formula & symmetry & system & theory & result \\
\hline
Ca$_{2}$CuRuO$_{6}$ & P2$_{1}$/c & - & r2SCAN & square root of the per-axis mean-square displacement (MSD) of Ca at 0 K 0.048 Å; square root of the per-axis mean-square displacement (MSD) of Cu at 0 K 0.037 Å; square root of the per-axis mean-square displacement (MSD) of Ru at 0 K 0.031 Å; square root of the per-axis mean-square displacement (MSD) of O at 0 K 0.057 Å \\
BaAg2S2 & P-3m1 & holes & HSE06+SOC & Seebeck coefficient at 300 K and a carrier concentration of 1e+18 cm⁻³ 548 uV/K; Seebeck coefficient at 300 K and a carrier concentration of 1e+19 cm⁻³ 353 uV/K; Seebeck coefficient at 300 K and a carrier concentration of 1e+20 cm⁻³ 183 uV/K; Seebeck coefficient at 300 K and a carrier concentration of 1e+21 cm⁻³ 85 uV/K \\
Al$_{2}$CO & R$\bar{3}$m & electrons in the conduction band & HSE06+SOC & Seebeck coefficient at 600 K and a carrier concentration of 1e+18 cm⁻³ -437 uV/K; Seebeck coefficient at 600 K and a carrier concentration of 1e+19 cm⁻³ -244 uV/K; Seebeck coefficient at 600 K and a carrier concentration of 1e+20 cm⁻³ -87 uV/K \\
KLi2(OH)3 & P21/m & - & r2SCAN+rVV10 & minimum oxygen–hydrogen bond distance d$_{min}$ 0.96 Å; minimum lithium–oxygen bond distance d$_{min}$ 1.88 Å; minimum potassium–oxygen bond distance d$_{min}$ 2.78 Å \\